Computed values

Within rev-vdW-DF2, CH3CH2CH2CH2 adsorbed on the ScSi (010) face terminated by scandium and silicon (c axis shortest, b axis longest) is found to have a shortest C–Sc bond length between adsorbate and surface of 2.34 Å, a shortest H–Sc bond length between adsorbate and surface of 2.25 Å and a longest intra-adsorbate C-C bond length of 1.53 Å.